First-principles data

[r2SCAN-D4//PBE0-D3(BJ)] gaseous CoCl2(NH3): energy of the broken-symmetry doublet relative to the quartet = 52.3 kJ mol⁻¹
[PBE0-D3(BJ)] gaseous IrCl2 (remark: spin-orbit coupling is treated only roughly): energy of the broken-symmetry doublet relative to the quartet = 50.5 kJ mol⁻¹
[r2SCAN-D4//PBE0-D3(BJ)] gaseous MoOCl: energy of the broken-symmetry doublet relative to the quartet = 44.7 kJ/mol
[ωB97M(2)//PBE0-D3(BJ)] gaseous NbI2: energy of the broken-symmetry doublet relative to the quartet = 58.0 kJ mol⁻¹
[r2SCAN-D4//PBE0-D3(BJ)] gaseous ZrI (remark: spin-orbit coupling is treated only roughly): energy of the broken-symmetry doublet relative to the quartet = 26.6 kJ mol⁻¹
[ωB97M-V//PBE0-D3(BJ)] gaseous RhF2: energy of the broken-symmetry doublet relative to the quartet = 46.7 kJ mol⁻¹
[r2SCAN-D4//PBE0-D3(BJ)] gaseous RuCl (remark: spin-orbit coupling is treated only roughly): energy of the broken-symmetry doublet relative to the quartet = 59.2 kJ mol⁻¹
[r2SCAN-D4//PBE0-D3(BJ)] gaseous ReF4: energy of the broken-symmetry doublet relative to the quartet = 15.0 kJ mol⁻¹
[r2SCAN-D4//PBE0-D3(BJ)] gaseous VCl2: energy of the broken-symmetry doublet relative to the quartet = 76.1 kJ mol⁻¹
[r2SCAN-D4//PBE0-D3(BJ)] gaseous IrBr2 (remark: spin-orbit coupling is treated only roughly): energy of the broken-symmetry doublet relative to the quartet = 42.1 kJ mol⁻¹
[ωB97M(2)//PBE0-D3(BJ)] gaseous WI3: energy of the broken-symmetry doublet relative to the quartet = 59.1 kJ mol⁻¹
[ωB97M(2)//PBE0-D3(BJ)] gaseous VBr2: energy of the broken-symmetry doublet relative to the quartet = 80.4 kJ mol⁻¹
[ωB97M(2)//PBE0-D3(BJ)] gaseous RuBr (remark: spin-orbit coupling is treated only roughly): energy of the broken-symmetry doublet relative to the quartet = 66.0 kJ mol⁻¹
[ωB97M-V//PBE0-D3(BJ)] gaseous WOCl: energy of the broken-symmetry doublet relative to the quartet = 44.9 kJ/mol
[ωB97M(2)//PBE0-D3(BJ)] gaseous Ti(OH) (remark: a ground state's spin is unsure): energy of the broken-symmetry doublet relative to the quartet = 10.5 kJ mol⁻¹
[r2SCAN-D4//PBE0-D3(BJ)] gaseous RhCl2: energy of the broken-symmetry doublet relative to the quartet = 23.0 kJ mol⁻¹
[r2SCAN-D4//PBE0-D3(BJ)] gaseous MoOBr: energy of the broken-symmetry doublet relative to the quartet = 44.1 kJ/mol
[ωB97M-V//PBE0-D3(BJ)] gaseous Co(mmp)2, mmp: 1-methoxy-2-methyl-2-propoxo (remark: a ground state's spin is unsure): energy of the broken-symmetry doublet relative to the quartet = 19.4 kJ mol⁻¹
[PBE0-D3(BJ)] gaseous RuHBr2: energy of the broken-symmetry doublet relative to the quartet = 55.7 kJ mol⁻¹
[PBE0-D3(BJ)] gaseous CoCl2(NMe3): energy of the broken-symmetry doublet relative to the quartet = 80.1 kJ mol⁻¹
[PBE0-D3(BJ)] gaseous RuI (remark: spin-orbit coupling is treated only roughly): energy of the broken-symmetry doublet relative to the quartet = 65.6 kJ mol⁻¹
[ωB97M(2)//PBE0-D3(BJ)] gaseous TiF: energy of the broken-symmetry doublet relative to the quartet = 31.3 kJ mol⁻¹
[r2SCAN-D4//PBE0-D3(BJ)] gaseous CrBr3: energy of the broken-symmetry doublet relative to the quartet = 62.8 kJ mol⁻¹